First-principles data

With PBEsol ΔSCF on r²SCAN+rVV10 geometries, we obtain for an O atom (bonded to O and 2 Hf of the surface) of adsorbed atomic O on amorphous HfO2 surface with F at an areal density of 6.7 atoms/nm² (surface concentration Γ = 0.84 nm⁻²) (remark: its lab check passed, but had no case like this; one small patch, and a learned potential made the glass; the surface is metastable, as it has a lower form; a bond of the surface opens; less sure, as electrons probably drifted into a level that the hole pulls down) an O 1s BE (vs. E_vac of the adsorbate-free surface, one-point calibration to experiment) of 537.85 eV and a ΔEB(O 1s) relative to the substrate line of 2.07 eV.